Calculated properties

1. GeSi2C3 in P3m1: revTPSS ΔH_f -0.14 eV atom⁻¹
2. NbMoN2 in Imm2, -1.5% biaxial strain in the (001) plane: r2SCAN meta-GGA V/N 10.3 Å^3/atom